Simulation summary

Within r²SCAN+rVV10, GeS₅Sc₂ [No. 12] is found to have a magnetic moment of 0.00 Bohr magnetons per atom.
Within r2SCAN, FeGa (1 0 1) [No. 62] is found to have a vacuum work function of 4.19 eV.
BaCaSi (1 0 1) [No. 62] was studied in r2SCAN, where its ionization energy equals 2.34 eV.
BeMoN₂ [No. 160] was studied in AFQMC on cohesion (against r²SCAN), where its cohesive energy correction ΔE_coh from AFQMC equals 0.19 eV/atom.
Within PBEsol+DMFT at 600 K, FeN₄Th₂ [No. 139] (double counting: following, bands: pbesol, kelvin: 600) is found to have a share of the density of states projected onto magnetic ions at the poorer gap edge in dynamical mean-field theory (0 if there is no gap or a wide band sets it) of 0.00 %.
Within HSE06, Be4Ni3Al5O16 [P-1] is found to have an average volume per atom of 8.2 A^3/atom.
Within r²SCAN+rVV10, CuFeSSe [No. 24] is found to have a crystal density of 4.98 g/cm^3, a decomposition energy (negative if stable) of 16 meV per atom and a cohesive energy Ec of 4.14 eV/atom.
Within r²SCAN+U, BiFeO₆Sr₂ [No. 14] is found to have an incompressibility of 146 GPa.
O₃TlV [No. 221] was studied in r2SCAN, where its crystal density equals 8.81 g/cm^3, its decomposition energy (negative if stable) equals 300 meV per atom, its cohesive energy Ec equals 4.86 eV/atom and its D(EF) equals 0.31 per eV per atom. As measured, O3TlV (Pbcm) has a density of 6.09 g/cm³ (290 K).
ScAlZrSe5 [Pmn21] was studied in r²SCAN+rVV10, where its formation energy per atom equals -1.48 eV/atom.
Ni₂PSb [No. 59] was studied in r²SCAN+rVV10, where its calculated E_gap equals 0.00 eV.
Cr₃Ga₅Sr [No. 156] was studied in r2SCAN, where its highest magnetic moment on any atom equals 3.49 μ_B, its saturation magnetisation μ_0M_s equals 0.01 T, its Fermi-level spin polarization magnitude equals 10 % and its min(E_non-FM) − EFM equals -217 meV per magnetic atom.